Computed values

When C on O's site next to a vacancy of O in monoclinic HfO2 (space group P21/c) (on the O site with 4 Hf neighbours at a mean 2.20 Å and the O site with 3 Hf neighbours at a mean 2.08 Å, net spin 1 μB at charge +1 and 0 μB at charge 0) is calculated with HSE06 (remark: one charge is never the lowest (negative U); the host also self-traps holes; such barriers missed their lab check, and real ones can be far lower), the Marcus hole-capture barrier, q = 0 is 0.39 eV.
We ran DD-r²SCAN on hydrogen at an interstitial site in rhombohedral perovskite lanthanum aluminate (total magnetic moment 1 μB for q = 0 and 0 μB for q = -1) (remark: one charge is never the lowest (negative U)) and found that its (0/-1) defect level above the top of the valence band is 3.74 eV and its (0/-1) defect level below the bottom of the conduction band is 2.50 eV.
We ran HSEsol on the hafnium-calcium pair (Hf_Y–Ca_Y) in cubic yttrium oxide (energetically preferred configuration in each charge state) (remark: not checked against measurements) and found that its relaxation volume in charge state 0 is -5.7 Å³, its lower bound over defect orientations of the formation energy change per unit tensile biaxial strain in the (001) plane, defect charge 0 is 50 meV/%, its upper bound over defect orientations of the formation energy change per unit tensile biaxial strain in the (001) plane, defect charge 0 is 63 meV/%, its strain sensitivity of the defect formation energy under [110] uniaxial tensile stress, signed minimum over orientations (q = 0) is 2 meV/% and its maximum ∂E_form/∂ε over orientations, uniaxial tension along [110] with lateral relaxation, charge state 0 is 41 meV/%.
We ran HSE06 on r²SCAN+rVV10 geometries on ZrO2 (Pca2₁) doped with Ce at 6.25% of the cation sublattice ((001)-oriented film at +3% biaxial strain, single Zr30Ce2O64 special quasirandom structure, lowest unconstrained polarization-switching path found for 32 formula units) and found that its calculated E_g (at the transition state) is 3.9 eV.
When Re on Al's site in alpha-Al2O3 (space group R-3c) (net spin 0 μB at charge +4 and 1 μB at charge +3) is calculated with r2SCAN (remark: an unsure charge correction), the mass-weighted atomic displacement between the relaxed +4 and +3 charge states is 1.11 amu^½ Å and the peak atomic displacement for the +4/+3 charge-state pair is 0.10 angstrom.
We ran B2GP-PLYP-D3(BJ)//ωB97X-D3(BJ) on the gas-phase dissociative ionization e⁻ + ZnMe(NMe2) → ZnMe + NMe2⁺ (rearranged) + 2 e⁻ (remark: not checked against measurements) and found that its thermochemical threshold E_th(0 K) is 8.71 eV.
When wurtzite ZnO with Ga on 12.5% of the cation sites and compensating vacancies on 6.25% of the cation sites (stress-free, one quasi-random Zn39Ga6O48 cell, single domain) is calculated with r²SCAN+rVV10, the clamped-ion piezoelectric stress constant e33 is -0.59 C/m2, the ionic contribution to the piezoelectric coefficient e33 is 1.98 C/m2 and the elastic constant C33 without internal-strain relaxation is 306 GPa.
We ran HSE06 on the F dopant at the O site of amorphous In-Ga-O with cation ratio In:Ga = 3:1 (mean for 4 sites with 3 indium and 1 gallium next to the oxygen being replaced) (remark: a learned potential made the glass; not checked against measurements; the sites that gave a value needn't be typical; some of the neutral vacancies are shallow in r2SCAN, and may ionise in a larger cell) and found that its Fermi level, counted upwards from the conduction band minimum, at which the ion takes two electrons and parts into a neutral O vacancy and a distant ion (charge +1) is 0.89 eV.
We ran DD-r²SCAN on the oxygen-vacancy pair (O_i–V_Ge) in zinc blende Si0.5Ge0.5 (ordered alloy, total magnetic moment 0 μB for q = 0 and 1 μB for q = -1, metastable configuration for q = -1) (remark: such values missed their lab check) and found that its 0 K emission peak width (FWHM) for capture of a CBM electron by the 0 charge state is 0.10 eV and its emission bandwidth at 0 K for hole capture by a center of charge -1 is 0.09 eV.
When a hafnium-site vacancy in ordered Hf0.5Zr0.5O2 (space group Pc) (total magnetic moment 0 μB for q = 0 and 1 μB for q = -1) is calculated with HSE06 (remark: the same atoms are lower as another defect; a lower electronic state was found; such values missed their lab check), the structural relaxation energy of the q = 0 state from the atomic positions of the q = -1 state is 2.39 eV and the structural relaxation energy of the q = -1 state from the atomic positions of the q = 0 state is 4.00 eV.
When interstitial H (charge -1; 1.7 Å into the 4H-SiC from the interface; nearest its centre are H at 0.0 Å, C at 1.1 Å and Si at 2.0 Å) in a stack of 4H-SiC(1-100) with an overlayer of SiO2 is calculated with PBEsol on HSE06 geometries (remark: atoms' shifts narrowly missed their lab check; one small model of the interface), the initial-state C 1s BE with the defect minus that without it, for one atom 1.1 Å from the defect center is -2.29 eV, the initial-state Si 2p BE with the defect minus that without it, for one atom 2.0 Å from the defect center is -0.62 eV, the initial-state C 1s BE with the defect minus that without it, for one atom 2.1 Å from the defect center is -0.62 eV, the initial-state Si 2p BE with the defect minus that without it, for one atom 2.1 Å from the defect center is -0.53 eV, the initial-state Si 2p core-level shift (CLS) in binding energy due to the defect for a single atom at 2.2 Å from its centre (lower in value of 2 inequivalent sites there) is -0.60 eV and the defect-induced ΔE_B(Si 2p) (initial state, one atom 2.2 Å from the defect center, higher of 2 distinct values there) is -0.34 eV.
We ran r²SCAN on HSE06 geometries on vanadium on the zirconium site in monoclinic zirconia (space group P21/c) (charge +2, spin 1/2, about C1 symmetry, nucleus: O with 4 Zr at 2.15 to 2.30 Å, 2.54 Å from the atom with the most spin) (remark: a lower, rearranged state exists; in a test radical the isotropic part was over 25% off the all-electron value) and found that its ¹⁷O isotropic hyperfine coupling constant is -5.60 MHz and its A_dip(¹⁷O) (A∥ = A_iso + 2A_dip) is -4.32 MHz.
When the vacancy-titanium pair (V_Mg–Ti_Mg) in rock salt magnesium oxide (energetically preferred configuration in each charge state) is calculated with r2SCAN (remark: the supercell may bias an open shell's anisotropy; not checked against measurements), the lower bound over defect orientations of the formation energy change per unit tensile biaxial strain in the (001) plane, charge -2, Fermi level at VBM is -124 meV/%, the largest (most positive) strain derivative of the formation energy among defect orientations, (001) biaxial tension, charge state -2, Fermi level at the valence band maximum is -80 meV/%, the strain derivative of the defect formation energy for uniaxial stress along [110] (tensile strain positive), charge state -2, E_F at the VBM, minimum over defect orientations is -59 meV/% and the formation energy change per unit tensile strain under [110] uniaxial stress, highest value over orientations, q = -2, E_F at the valence band maximum is -33 meV/%.
We ran DD-r²SCAN on the nitrogen-iron pair (N_i–Fe_Ga) in wurtzite gallium nitride (space group P63mc) (energetically preferred configuration in each charge state) (remark: not checked against measurements) and found that its Ω_rel for q = +1 with E_F at the valence-band maximum is 12.3 Å³, its ΔV_rel (q = +1, E_F = E_C) is 18.3 Å³, its sensitivity of the defect formation energy to biaxial tensile strain in the (001) plane, charge state +1, electron chemical potential at the VBM is -324 meV/%, its strain derivative of the defect formation energy for uniaxial stress along [100] (tensile strain positive), charge state +1, E_F at the VBM, minimum over defect orientations is -137 meV/% and its formation energy change per unit tensile strain under [100] uniaxial stress, highest value over orientations, q = +1, E_F at the valence band maximum is -53 meV/%.
When migration of the chromium interstitial in niobium carbide (NbC) (space group Fm-3m) is calculated with RPBE on r²SCAN geometries (remark: not checked against measurements; the ideal crystal is unstable in this method), the migration barrier in all three dimensions is 1.26 eV and the solution energy at the highest saddle point, relative to bulk Cr is 6.94 eV.
We ran r²SCAN on HSE06 geometries on sulfur on the oxygen site in rutile tin dioxide (space group P42/mnm) (charge +1, spin 1/2, about C2v symmetry, nucleus: O with 3 Sn at 2.06 to 2.08 Å, 2.98 Å from the atom with the most spin, mean of 4 alike) (remark: this charge is never the stable one) and found that its ¹⁷O NQCC is 5.93 MHz and its spin density integrated over the atom's Voronoi cell is 0.038 electrons.
We ran rev-vdW-DF2 on the reaction Co(Me-amd)2* → Co(CH3NC(CH3)NCH2)(Me-amd)* + H* on Co/Si-terminated CoSi(100) precovered with 2.6 N(CH3)2 per nm² (1.56 nm² cell, Me-amd: N,N'-dimethylacetamidinate) (remark: this method missed its lab check on clean surfaces' barriers; the clean surface was searched harder than the layer; it binds differently on the clean surface) and found that its difference in gas-referenced transition-state energy between the covered and clean surfaces (covered − clean) is 2.46 eV.
We ran r²SCAN+rVV10 on the reaction Si-O + HCl → Si-Cl + H-O of one molecule with one Si-O bond in amorphous SiOCN network in which 11% of the atoms are hydrogen (simulation cell Si40O40N18C10H14) (at one 1.63 Å bond picked for a low transition state and for a low product, with the attacked Si bonded to 4 O, and the leaving O to 2 Si at an angle of 144° to the bond, at the transition state) (remark: the glass is a bond-switching model) and found that its ν_imag (rest of the glass frozen) is 60 cm^-1, its Si–O distance (attacked atom to leaving atom) is 1.79 angstrom, its d(Si–Cl) between the attacked atom and the Cl from the molecule is 2.66 angstrom, its Cl(molecule)–H(transferred) distance is 1.78 angstrom and its distance between the leaving O and the transferred H is 1.07 angstrom.
We ran HSE06 ΔSCF on an O atom (bonded to 1 Si at 1.58 Å and 1 In at 2.05 Å with an angle of 130°; 2.7 Å from the defect's centre; 1.7 Å into the amorphous SiO2 from the interface) at an O vacancy with added 2 F (charge 0; at the interface) in a stack of amorphous SiO2 on amorphous InGaZnO4 (model 2) (remark: atoms' shifts narrowly missed their lab check; one small model of the interface; includes this model's interface dipole) and found that its O 1s BE shift (reference: mean peak position inside the amorphous InGaZnO4, defect absent) is -0.53 eV.
We ran ωB97M-V/SMD//B3LYP-D4 with 12 explicit outer waters on the formation of [Te(C4H2O6)(OH)4]²⁻(aq) and H⁺(aq) from [Te(C4H3O6)(OH)4]⁻(aq) (ligand, in any protonation state: L-tartrate) (remark: this method missed its lab check; the method's mean absolute error on like measurements is 1.6 log units) and found that its pKa (25 °C) is 0.4 and its standard reaction Gibbs energy at 25 °C is 2.5 kJ mol⁻¹.
We ran harmonic transition-state theory on r²SCAN+rVV10//rev-vdW-DF2 on the reaction Ir(EtCp)(cod)* → Ir(EtCp)* + cod* on Ir(100) (cod: 1,5-cyclooctadiene) (remark: the same calculation in rev-vdW-DF2 missed its lab check on barriers; only an estimate, as no saddle converged) and found that its base-10 logarithm of the forward reaction rate constant in s⁻¹ at 200 °C is -21.9, its base-10 logarithm of the forward reaction rate constant in s⁻¹ at 300 °C is -15.5, its base-10 logarithm of the forward reaction rate constant in s⁻¹ at 400 °C is -11.1, its lg(k_rev/s⁻¹) at 300 °C, site-normalised, unit coverages is -49.3 and its log10 of the reactive sticking probability at 300 °C is -14.3.
We ran r2SCAN on germanium on the nitrogen site in Ta5N6 (space group P63/mcm) (remark: not checked against measurements; the ideal crystal is unstable in this method) and found that its dissolution energy of Ge with bulk Ge and N2 as reference states is 5.34 eV.
When a Ga atom (bonded to 5 O; 2.91 Å from the defect) at an O vacancy with one H 2.9 Å away (charge -1; as H on metal; the missing O was bonded to 3 Ga; the metals nearest to the vacant site are Ga at 1.3 Å, Ga at 1.6 Å, Ga at 2.6 Å, Ga at 3.5 Å and Ga at 3.5 Å) in Ga2O3 in the amorphous phase is calculated with LAK on r²SCAN geometries (remark: such values missed their lab check; a learned potential made the glass; metals trap two of the electrons), the ⁷¹Ga C_Q is 19.9 MHz.
We ran rev-vdW-DF2 on the band of the symmetric C-H stretch of CH3 bonded to Si (2 modes per cell) at the reacting site after the step O-H* + SiMe3(NEt2) → O-SiMe2(NEt2)* + CH4 on α-cristobalite SiO2(101) with a single-silanol density of 4.9 nm⁻² (supercell cross-section 1.6 nm²) (remark: the product may have lower forms) and found that its avg. bond length (stretching bonds) is 1.103 angstrom.
When the protolytic ligand exchange Sb(N(CH3)2)3 + CH3OH → Sb(N(CH3)2)2(CH3O) + HN(CH3)2 in the gas phase is calculated with PBE0-D3(BJ)//ωB97X-D3(BJ), the H(products) − H(reactants) at 298 K is -28.9 kJ mol⁻¹.
When an In atom (bonded to 6 O; to 5 O without the defect; 2.86 Å from the defect) at interstitial H (charge +1; as a hydroxyl; nearest metals Ga at 2.4 Å, Ga at 2.6 Å, Ga at 2.6 Å, In at 2.6 Å and In at 2.9 Å) in amorphous 3:2:1 indium-gallium-zinc oxide is calculated with r2SCAN (remark: such values missed their lab check, which had only other elements; a learned potential made the glass), the QCC C_Q for In-115 is 191 MHz and the EFG tensor asymmetry is 0.51.
We ran r2SCAN on an O vacancy near the o-Hf0.5Zr0.5O2(100)/a-SiO2 interface (3.0 Å into the orthorhombic Hf0.5Zr0.5O2 from interface 1, total charge +2, reaction: H in the O vacancy + H on a nearby anion → the vacancy + H2) (remark: one path at one site in one model; the reactants have a lower arrangement; only H's modes are counted; not checked against measurements) and found that its change in forward barrier height due to zero-point energy, for hydrogen is -0.101 eV, its change in forward barrier height due to zero-point energy, deuterated is -0.071 eV, its ZPVE correction to the reverse reaction barrier with H is -0.079 eV, its ΔZPE‡_rev (D) is -0.056 eV, its reaction ZPE change, products minus reactants, with ¹H is -0.022 eV and its zero-point energy correction to the reaction energy, with deuterium is -0.015 eV.
We ran r²SCAN+rVV10 on antipolar orthorhombic Pbca ZrO2 with a lutetium cation fraction of 6.25% and a compensating oxygen-vacancy concentration of 1.56% of O sites (+2% biaxial strain relative to the polar phase's (001) plane, lowest-energy orientation for this phase, one Zr30Lu2O63 SQS cell) (remark: not checked against measurements) and found that its smallest of the three pseudocubic lattice parameters is 4.967 angstrom, its intermediate pseudocubic lattice parameter is 5.172 angstrom and its longest pseudocubic lattice parameter is 5.380 angstrom.
When monoclinic ZrO2, space group P21/c, doped with gallium (6.25% of cation sites) and containing 1.56% compensating oxygen vacancies (0% biaxial strain relative to the polar phase's (001) plane, lowest-energy orientation for this phase, one Zr30Ga2O63 SQS cell) is calculated with HSE06 on r²SCAN+rVV10 geometries (remark: not checked against measurements), the ΔE vs. polar Pca21 film is -44.1 meV per formula unit.
When the aqueous conversion of [Hg(C3H4N2)2(H2O)2]²⁺ (roughly seesaw, singlet, ligand bound by 2 ring N, protonated at ring N ×2) to [Hg(C3H4N2)2]²⁺ (linear, singlet, ligand bound by 2 ring N, protonated at ring N ×2) (balanced by liquid water; ligand, in any protonation state: imidazole) is calculated with LC-ωPBE-D3(BJ)/SMD//B3LYP-D4 with no outer waters (remark: not checked against measurements), the ΔG° at 25 °C is -9.5 kJ mol⁻¹.
When a lattice Ga atom given an initial recoil energy in gallium antimonide (GaSb) (space group F-43m) (4-fold coordinated by Sb, 144 atoms in the cell, 0 K, knock-on direction ≈3° from [100] and 53° from an outward bond vector, Sb atom 4.7 Å ahead and 2.0 Å off that line, one run with recoil energy 13.1 eV) is calculated with r²SCAN molecular dynamics, the kinetic energy of the primary knock-on atom at 655.84 fs is 0.12 eV, the kinetic energy of the primary knock-on atom at 978.34 fs is 0.40 eV and the kinetic energy of the primary knock-on atom at 1465.84 fs is 0.32 eV.
When an O atom (bonded to 2 In and 1 Zn; to 2 In and 2 Zn without the defect; 3.13 Å from the defect) at an O vacancy holding one H (charge +1; as H on metal; the missing O was bonded to 3 In; nearest metals In at 1.7 Å, In at 2.0 Å, In at 3.3 Å, Zn at 3.5 Å and In at 3.6 Å) in amorphous In-Zn oxide (In:Zn = 2:1) is calculated with r2SCAN (remark: such values missed their lab check; a learned potential made the glass; includes a lasting rearrangement of the glass), the ¹⁷O quadrupolar coupling constant C_Q is 3.84 MHz and the EFG tensor asymmetry is 0.21.